Simulation summary

Q: What does DFT (r2SCAN) give for Hf4GeSi [I422]?
A: The interband ε2 (0.5 eV) is 42, the interband ε2 (0.75 eV) is 26, the interband ε2 (1 eV) is 22, the interband ε2 (1.25 eV) is 20, the interband ε2 (1.5 eV) is 21 and the interband ε2 (2 eV) is 15.

Task: estimate the r2SCAN+rVV10 result for C₁₄H₆F₈Si [No. 15].
Answer: field gradient Vzz (Si) 4.69 ×10²¹ V/m² and field gradient's asymmetry (Si) 0.30

Q: What does r2SCAN+rVV10 give for La8P3Se5 [R-3m]?
A: The absorption of a small sphere in water (400 to 700 nm) is 9.7 μm²/μm³ and the absorption of a small sphere in water (700 to 1350 nm) is 28 μm²/μm³.

Q: What does r2SCAN+rVV10 give for La₃Ge₃Br₂ [No. 12] (remark: metallic, and in good metals electrons carry most of the heat)?
A: The bulk over shear modulus is 1.78, the longitudinal sound speed is 4.19 km/s, the transverse sound speed is 2.38 km/s, the mean sound speed is 2.64 km/s, the Debye temperature is 262 K and the minimum lattice thermal conductivity is 0.55 W/(m K).

Q: What does DFT (r2SCAN) give for BeGeP₂ [No. 122]?
A: The quadrupole coupling size (Ge) is 1.37 MHz, the highest NQR line (Ge) is 0.229 MHz, the field gradient Vzz (P) is -8.67 ×10²¹ V/m² and the field gradient's asymmetry (P) is 0.69.

Q: What does DFT (r2SCAN) give for Pd₁₂TaZr₃ [No. 123]?
A: The energy of formation is -0.68 eV per atom.

Q: What does DFT (r2SCAN) give for CoCrTa [No. 38]?
A: The plasma frequency is 2.29 eV, the rms Fermi velocity is 1.60 ×10⁵ m/s, the resistivity times mean free path is 16.8 ×10⁻¹⁶ Ω m², the lowest plasma frequency is 2.21 eV, the highest plasma frequency is 2.34 eV and the resistivity times mean free path along best axis is 16.5 ×10⁻¹⁶ Ω m².

Task: estimate the r2SCAN+U+rVV10 result for TiIn₂CsCl₆ [No. 12].
Answer: electron mass (at 5° from the normal to the bc plane) 16 m_e, electron mass (at 5° from c) 24 m_e and electron mass (along b) 37 m_e